Calculated properties

- SrBiO3 (P21/c): a fit to the RPA's screening (on r²SCAN's bands) screening wavenumber 1.28 Å⁻¹
- In5Bi2 (C2/m): r²SCAN+rVV10 crystal density 8.36 g/cm³, signed distance to the hull of all other phases (positive above) 63 meV atom⁻¹, energy of cohesion 2.58 eV/atom, DOS at E_F 0.49 per eV per atom
- Cs2Hg3Se4 (Ibam): r²SCAN+rVV10 crystal density 6.81 g/cm³, signed distance to the hull of all other phases (positive above) -36 meV atom⁻¹, energy of cohesion 2.38 eV/atom [experiment: density = 6.83 g/cm³ (orthorhombic, X-ray density)]
- Li4MgSi (P6/mmm): r2SCAN incompressibility 35 GPa
- Pb2HfTiO6 (I4mm): r2SCAN crystal density 9.15 g/cm³, signed distance to the hull of all other phases (positive above) 26 meV atom⁻¹, energy of cohesion 6.01 eV/atom
- CeHf7O16 (-311) (P-1): r2SCAN surface formation energy 1.31 J m⁻²
- CdAlSbSe (R3m): a fit to the RPA's screening (on r²SCAN's bands) screening wavenumber 1.15 Å⁻¹
- TlYSe2 (R-3m): HSE06 theoretical band gap 1.75 eV
- ordered Mg0.5Hg0.5Te (R3m), Mg_i: the study of a defect (r²SCAN+rVV10, against HSE06's band edges) defect formation energy at mid-gap under the most favorable growth conditions 0.72 eV, midgap interstitial formation energy E_form relative to the elemental phase -1.02 eV
- TiCu2P (I41/amd): r2SCAN crystal density 6.74 g/cm³, signed distance to the hull of all other phases (positive above) 25 meV atom⁻¹, energy of cohesion 4.59 eV/atom, DOS at E_F 0.49 per eV per atom
- YMnIr (Imma): r²SCAN+rVV10 E_f -0.66 eV/atom
- SmNbRu2 (P4/mmm): r2SCAN crystal density 10.20 g/cm³, signed distance to the hull of all other phases (positive above) 7 meV atom⁻¹, DOS at E_F 0.56 per eV per atom
- TaRu5 (P-62m): r2SCAN incompressibility 307 GPa
- Cu2CdSiSe2S2 (C2): HSE06 theoretical minimum vertical gap between the valence and conduction bands 1.87 eV, theoretical E_g^SOC 1.84 eV
- LiMgAs (F-43m), (331) surface: r²SCAN+rVV10 surface formation energy 0.84 J m⁻²
- Nb2AlB6 (P6/mmm), Cu as a dilute alloying solute: PBEsol solution energy of Cu 0.51 eV, ΔH_sol(Cu) at saturation 1.06 eV, change in crystal volume on incorporating a single copper impurity -2.7 Å^3, change in heat of solution ΔH_sol on going from the elemental reference to saturation 0.55 eV